Calculated properties

Q: What does r2SCAN+rVV10 give for BaTe2Tl2 (R-3m, no. 166)?
A: The hole effective mass mh* in the (001) plane is 0.29 m0 and the hole effective mass along the c axis is 0.64 m0.

Q: What does r2SCAN with spin–orbit coupling give for CuFeRh4Se8 (F-43m, no. 216)?
A: The magnetic anisotropy constant K is -0.060 MJ/m³ and the E_MCA is -0.10 meV per magnetic atom.